Computed values

DD-PBE0 on HSE06 geometries run on rutile GeO2 (space group P42/mnm), Pd on Ge's site, charge -1, spin 1/2, about C2h symmetry, nucleus: O with 2 Ge at 1.80 Å and 1 Pd at 2.08 Å, 2.08 Å from the atom with the most spin, mean of 2 alike finished: a_iso(¹⁷O) = -140 MHz, axial component of the ¹⁷O hyperfine tensor, (A∥ − A_iso)/2 = -16.5 MHz, ¹⁷O nuclear quadrupole coupling e²Qq/h = 7.60 MHz, site spin magnetisation (Voronoi-cell integration) = 0.103 electrons
HSE06 run on β-Ga2O3 (space group C2/m), In on Ga's site next to Mg on Ga's site, charge 0, spin 1/2, on the Ga site with 6 O at a mean 2.00 Å and the Ga site with 6 O at a mean 2.00 Å, about C1 symmetry, nucleus: O with 2 Ga at 1.80 to 1.82 Å and 1 Mg at 1.97 Å, 2.87 Å from the atom with the most spin finished: a_iso(¹⁷O) = -4.96 MHz, axial component of the ¹⁷O hyperfine tensor, (A∥ − A_iso)/2 = -5.15 MHz, ¹⁷O nuclear quadrupole coupling e²Qq/h = 5.47 MHz, asymmetry parameter of the electric-field-gradient (EFG) tensor = 0.62, site spin magnetisation (Voronoi-cell integration) = 0.028 electrons, atomic s spin population ρ_s (PAW sphere) = 0.001 electrons
PBEsol on HSE06 geometries run on monoclinic zirconium oxide, zirconium-site silicon paired with zirconium-site strontium, charge -1, spin 1/2, about C1 symmetry, nucleus: O with 1 Si at 1.69 Å, 1 Zr at 2.18 Å and 1 Sr at 2.56 Å, 2.11 Å from the atom with the most spin (remark: this charge is never the stable one) finished: a_iso(¹⁷O) = -65.3 MHz, axial component of the ¹⁷O hyperfine tensor, (A∥ − A_iso)/2 = -50.8 MHz, ¹⁷O nuclear quadrupole coupling e²Qq/h = 5.39 MHz, site spin magnetisation (Voronoi-cell integration) = 0.319 electrons
DD-PBE0 on HSE06 geometries run on monoclinic hafnium dioxide (space group P21/c), oxygen-site fluorine paired with hafnium-site titanium, charge 0, spin 1/2, on the O site with 3 Hf at a mean 2.08 Å, about C1 symmetry, nucleus: O with 1 Ti at 2.12 Å and 3 Hf at 2.12 to 2.22 Å, 2.12 Å from the atom with the most spin finished: a_iso(¹⁷O) = 2.21 MHz, axial component of the ¹⁷O hyperfine tensor, (A∥ − A_iso)/2 = -1.48 MHz, ¹⁷O nuclear quadrupole coupling e²Qq/h = -1.02 MHz, site spin magnetisation (Voronoi-cell integration) = 0.010 electrons
r2SCAN on HSE06 geometries run on cassiterite (stannic oxide), tin-site copper, charge 0, spin 3/2, about C2v symmetry, nucleus: O with 1 Cu at 2.08 Å and 2 Sn at 2.22 Å, 2.08 Å from the atom with the most spin (remark: the ground state is unsure; in a test radical the isotropic part was over 25% off the all-electron value) finished: a_iso(¹⁷O) = -43.0 MHz, axial component of the ¹⁷O hyperfine tensor, (A∥ − A_iso)/2 = -30.8 MHz
r2SCAN on HSE06 geometries run on α-aluminium oxide (space group R-3c), aluminum-site calcium paired with hydrogen at an interstitial site, charge -1, spin 1/2, about C1 symmetry, nucleus: O with 3 Al at 1.84 to 1.92 Å, 1 H at 2.00 Å and 1 Ca at 2.29 Å, 2.0 Å from the atom with the most spin (remark: this charge is never the stable one; in a test radical the isotropic part was over 25% off the all-electron value) finished: a_iso(¹⁷O) = -55.1 MHz, axial component of the ¹⁷O hyperfine tensor, (A∥ − A_iso)/2 = -14.1 MHz
HSE06 run on hexagonal lanthanum(III) oxide (space group P-3m1), lanthanum-site vanadium, charge +1, spin 1/2, about Cs symmetry, nucleus: O with 1 V at 1.83 Å and 3 La at 2.41 Å, 1.83 Å from the atom with the most spin finished: a_iso(¹⁷O) = -0.03 MHz, axial component of the ¹⁷O hyperfine tensor, (A∥ − A_iso)/2 = -9.07 MHz, ¹⁷O nuclear quadrupole coupling e²Qq/h = -2.63 MHz, asymmetry parameter of the electric-field-gradient (EFG) tensor = 0.80, site spin magnetisation (Voronoi-cell integration) = 0.034 electrons, atomic p spin population ρ_p (PAW sphere) = 0.020 electrons
PBEsol on HSE06 geometries run on Si2N2O (space group Cmc21), P on Si's site next to P on Si's site, charge -1, spin 1/2, about C1 symmetry, nucleus: O with 2 Si at 1.62 Å, 3.16 Å from the atom with the most spin (remark: this charge is never the stable one) finished: a_iso(¹⁷O) = -15.9 MHz, axial component of the ¹⁷O hyperfine tensor, (A∥ − A_iso)/2 = -3.67 MHz, ¹⁷O nuclear quadrupole coupling e²Qq/h = -5.20 MHz, site spin magnetisation (Voronoi-cell integration) = 0.041 electrons
DD-PBE0 on HSE06 geometries run on ordered Hf0.5Zr0.5O2 (space group Pc), oxygen-site nitrogen paired with hafnium-site scandium, polar orthorhombic phase, Hf and Zr in alternate (001) planes, charge +3, spin 1/2, on the O site with 2 Hf and 1 Zr at a mean 2.11 Å, about C1 symmetry, nucleus: O with 1 N at 1.34 Å, 1 Sc at 2.14 Å, 1 Zr at 2.37 Å and 1 Hf at 2.85 Å, 1.34 Å from the atom with the most spin finished: a_iso(¹⁷O) = -17.9 MHz, axial component of the ¹⁷O hyperfine tensor, (A∥ − A_iso)/2 = -35.5 MHz, ¹⁷O nuclear quadrupole coupling e²Qq/h = -12.1 MHz, site spin magnetisation (Voronoi-cell integration) = 0.193 electrons
r2SCAN on HSE06 geometries run on hafnon (hafnium orthosilicate), silicon-site aluminum paired with antisite silicon on the hafnium sublattice, charge -2, spin 1/2, about C1 symmetry, nucleus: O with 1 Si at 1.59 Å and 1 Hf at 2.07 Å, 2.75 Å from the atom with the most spin (remark: in a test radical the isotropic part was over 25% off the all-electron value) finished: a_iso(¹⁷O) = -58.1 MHz, axial component of the ¹⁷O hyperfine tensor, (A∥ − A_iso)/2 = -4.60 MHz
HSE06 run on magnesia, oxygen-site nitrogen paired with a vacancy on the magnesium sublattice, charge -1, spin 1, about C2v symmetry, nucleus: O with 6 Mg at 2.09 to 2.15 Å, 2.97 Å from the atom with the most spin, mean of 4 alike finished: a_iso(¹⁷O) = -2.49 MHz, axial component of the ¹⁷O hyperfine tensor, (A∥ − A_iso)/2 = -2.51 MHz, ¹⁷O nuclear quadrupole coupling e²Qq/h = 0.48 MHz, asymmetry parameter of the electric-field-gradient (EFG) tensor = 0.86, site spin magnetisation (Voronoi-cell integration) = 0.025 electrons, atomic s spin population ρ_s (PAW sphere) = 0.001 electrons
HSE06 run on α-quartz silicon dioxide (space group P3221), silicon-site gallium paired with silicon-site magnesium, charge 0, spin 1/2, about C1 symmetry, nucleus: O with 1 O at 1.33 Å and 1 Mg at 2.13 Å, part of the defect and with the most spin finished: a_iso(¹⁷O) = -51.5 MHz, axial component of the ¹⁷O hyperfine tensor, (A∥ − A_iso)/2 = -114 MHz, ¹⁷O nuclear quadrupole coupling e²Qq/h = 17.9 MHz, asymmetry parameter of the electric-field-gradient (EFG) tensor = 0.65, site spin magnetisation (Voronoi-cell integration) = 0.662 electrons, atomic s spin population ρ_s (PAW sphere) = 0.011 electrons
r2SCAN on HSE06 geometries run on bixbyite In2O3 (space group Ia-3), Cd on In's site, charge +1, spin 1, on the In site with 6 O at a mean 2.19 Å, about C2 symmetry, nucleus: O with 1 Cd at 2.15 Å and 3 In at 2.18 to 2.21 Å, 2.84 Å from the atom with the most spin, mean of 2 alike (remark: a lower, rearranged state exists; in a test radical the isotropic part was over 25% off the all-electron value) finished: a_iso(¹⁷O) = -10.9 MHz, axial component of the ¹⁷O hyperfine tensor, (A∥ − A_iso)/2 = -11.3 MHz
DD-PBE0 on HSE06 geometries run on rutile TiO2 (space group P42/mnm), Pd on Ti's site, charge +1, spin 1/2, about C1 symmetry, nucleus: O with 3 Ti at 1.92 to 2.05 Å, 2.76 Å from the atom with the most spin, mean of 2 alike (remark: a lower, rearranged state exists) finished: a_iso(¹⁷O) = -2.49 MHz, axial component of the ¹⁷O hyperfine tensor, (A∥ − A_iso)/2 = -4.38 MHz, ¹⁷O nuclear quadrupole coupling e²Qq/h = 1.33 MHz, site spin magnetisation (Voronoi-cell integration) = 0.024 electrons
PBEsol on HSE06 geometries run on wurtzite ZnO (space group P63mc), Cu on Zn's site next to S on O's site, charge +1, spin 1, about Cs symmetry, nucleus: O with 4 Zn at 1.95 to 1.98 Å, 5.39 Å from the atom with the most spin (remark: another electronic state than HSE06's) finished: a_iso(¹⁷O) = -2.54 MHz, axial component of the ¹⁷O hyperfine tensor, (A∥ − A_iso)/2 = -1.86 MHz, ¹⁷O nuclear quadrupole coupling e²Qq/h = -0.55 MHz, site spin magnetisation (Voronoi-cell integration) = 0.024 electrons
r2SCAN on HSE06 geometries run on bixbyite yttrium(III) oxide, yttrium-site calcium paired with yttrium-site germanium, charge +2, spin 1, on the Y site with 6 O at a mean 2.28 Å and the Y site with 6 O at a mean 2.28 Å, about C1 symmetry, nucleus: O with 3 Y at 2.25 to 2.35 Å, 4.65 Å from the atom with the most spin (remark: in a test radical the isotropic part was over 25% off the all-electron value) finished: a_iso(¹⁷O) = -42.9 MHz, axial component of the ¹⁷O hyperfine tensor, (A∥ − A_iso)/2 = -55.6 MHz